Calculated properties

Formula, Case, Functional, Eckart tunneling correction factor for the highest transition state at 100 °C, Eckart tunneling correction factor for the highest transition state at 200 °C, Eckart tunneling correction factor for the highest transition state at 300 °C, Eckart tunneling correction factor for the highest transition state at 400 °C
gas-phase oxidative addition Ir(acac)(cod) + HCl → IrH(acac)(cod)Cl, "acac: acetylacetonate, cod: 1,5-cyclooctadiene", ωB97M-V//ωB97X-D3(BJ), 1.2, 1.1, 1.1, 1.1
gas-phase reaction Hf(MeCp)2(CH3)2 + B(OH)(OSiH3)2 → Hf(OB(OSiH3)2)(MeCp)2(CH3) + CH4, second reactant: a molecular model of boron's hydroxyl; surface modeled: silica, ωB97M-V//ωB97X-D3(BJ), 1.2, 1.1, 1.1, 1.1
formation of Zn(CH₃CH)(C₂H₅) and H₂O from Zn(C₂H₅)₂ and OH via gas-phase abstraction, -, ωB97M-V//ωB97X-D3(BJ), 1, 1, 1, 1
gas-phase reaction HfCl4 + cyclo[OSiH2OSiH2] → Hf(OSiH2OSiH2Cl)Cl3, second reactant: a molecular model of a siloxane ring of two Si; surface modeled: silica, ωB97M-V//ωB97X-D3(BJ), 1, 1, 1, 1